According to GGA-PBE, Ta<sub>5</sub>C<sub>2</sub>N<sub>3</sub> (R-3m) (pressurized to 8 GPa) has a density of states within about 0.2 eV of the Fermi energy of 0.371 states/eV per atom.
According to GGA-PBE, Pb2ZrTiO6 (I4mm) (+1% biaxial strain in the (001) plane) has a computed lowest direct band-gap energy E<sub>dir</sub> of 2.507 eV.
According to GGA-PBEsol, KPtS<sub>6</sub>I (P312) ((10-10) plane strained biaxially by +1.5%) has a volume of 27 A^3/atom.
According to PBE+U, Gd2AuCd11 (Pmc21) has an a-axis lattice constant of 6.052 Å, a b-axis length of 11.68 Å and a unit-cell edge length c of 9.271 Å.